Task: estimate the hybrid DFT (HSE06) result for a neutral O vacancy in BiIn(BO3)2 [R-3].
Answer: change in net magnetic moment per vacancy 0.00 μB

Q: What does hybrid DFT (HSE06) give for ZnMg7Na6K2H24 [#148]?
A: The calculated E_g is 3.44 eV.

Task: estimate the DFT (r2SCAN) result for RuKO3 [#221].
Answer: site magnetic moment (max.) 1.22 μB, volume magnetization μ_0M 0.00 T and FM stabilisation energy against the most favourable competing order -209 meV per magnetic atom

Task: estimate the DFT (r2SCAN) result for CaMgPd [P-62m] (no spin).
Answer: crystallographic density D_x 4.24 g cm⁻³, cohesive energy 3.22 eV per atom and DOS at the Fermi level 0.347 per eV per atom

Q: What does r²SCAN+U give for FeBaO2 [#131]?
A: The bulk modulus is 109 GPa.

Task: estimate the DFT (r2SCAN) result for CrFeSn4 [I422].
Answer: ΔH_f 0.13 eV per atom

Q: What does DFT (r2SCAN) give for In2TaNbO6 [Imm2]?
A: The calculated E_g is 0.18 eV.

Task: estimate the r²SCAN+rVV10 result for Th5La2NaCsSb8 [#156].
Answer: ΔH_f -1.09 eV per atom